Calculated properties

RbMgCl3 (space group P63/mmc), (10-12) surface, ending in half a plane of Cl over Mg, from the bulk band edges; r2SCAN+rVV10; conduction band minimum below the vacuum level 1.95 eV
AlScTeO6 (space group P-31c), (10-11)-oriented surface, top layer a half-occupied layer of ScO2, then Al, from the bulk band edges; r2SCAN; conduction band minimum below the vacuum level 3.10 eV
FeNF2 (space group C2/m), (40-1) surface, ending in F over Fe, from the bulk band edges; r2SCAN+U+rVV10; conduction band minimum below the vacuum level 2.61 eV
CdMgGe2As4 (space group I-4), (101)-oriented surface, top layer a half-occupied layer of As, then Mg, from the bulk band edges; HSE06; conduction band minimum below the vacuum level 3.74 eV
Gd3La5O12 (space group P1), (001)-oriented surface, top layer LaO2, then La2O, from the bulk band edges; r2SCAN; conduction band minimum below the vacuum level 0.45 eV
InTb3S6 (space group Pnnm), (010)-oriented surface, top layer a half-occupied layer of In, then S, from the bulk band edges; HSE06 (remark: 4f levels left out); conduction band minimum below the vacuum level 4.95 eV
RuLaBa2O6 (space group R-3), (11-20)-oriented surface, top layer a half-occupied layer of O, then O, from the bulk band edges; HSE06; conduction band minimum below the vacuum level 3.54 eV
Mg5CaAs4 (space group P-3m1), (10-10)-oriented surface, top layer a half-occupied layer of Mg2As2, then a half-occupied layer of Mg2As2 and CaMg, from the bulk band edges; HSE06; conduction band minimum below the vacuum level 3.59 eV